Simulation summary

- underdense amorphous InGaZnO₄ of density 4.75 g/cm³, O atom (bonded to 1 In, 1 Ga and 1 Zn at 1.89 to 2.09 Å), quenched structure 6, no defects: r2SCAN with semicore states (remark: such values missed their lab check; a learned potential made the glass) quadrupole coupling C_Q of ¹⁷O 4.14 MHz
- amorphous InGaZnO_x (In/Ga/Zn molar ratio 1/1/4), O atom (bonded to 1 Ga and 2 Zn; 1.95 Å from the defect) at an O vacancy holding two H (charge +2; as one H on metal and a hydroxyl; the missing O was bonded to 1 In and 3 Zn; nearest metals Zn at 1.9 Å, Zn at 2.0 Å, Zn at 2.4 Å, In at 2.6 Å and Ga at 3.1 Å): LAK on r2SCAN geometries (remark: such values missed their lab check; a learned potential made the glass) quadrupole coupling C_Q of ¹⁷O -3.40 MHz
- amorphous InGaZnO_x (In/Ga/Zn molar ratio 1/1/2), O atom (bonded to 2 Ga and 1 Zn; 3.04 Å from the defect) at an O vacancy (charge +2; the missing O was bonded to 1 In, 1 Ga and 2 Zn; nearest metals Zn at 2.4 Å, In at 2.4 Å, Zn at 2.6 Å, Ga at 2.8 Å and Ga at 3.6 Å): DFT-r2SCAN (remark: such values missed their lab check; a learned potential made the glass; includes a lasting rearrangement of the glass) quadrupole coupling C_Q of ¹⁷O 5.54 MHz, field-gradient asymmetry η 0.69
- amorphous InGaZnO_x (In/Ga/Zn molar ratio 4/2/3), O atom (bonded to 2 In and 1 Ga at 1.87 to 2.09 Å), quenched structure 4, no defects: HSE06 on r2SCAN geometries (remark: such values missed their lab check; a learned potential made the glass) quadrupole coupling C_Q of ¹⁷O 5.32 MHz